| Formula | Space group | Case | Method | Position of the highest filled 4f level by r2SCAN+U [eV] | Position of the lowest empty 4f level by r2SCAN+U [eV] |
|---|---|---|---|---|---|
| Ba3La2Gd2O9 | R3 | U: 5, valence: 3 | r²SCAN+U, with Gd³⁺ and U = 5 eV | -4.5 | 7.1 |
| EuNbF6 | P-1 | U: 5, valence: 2 | r²SCAN+U, with Eu²⁺ and U = 5 eV | -0.8 | 10.1 |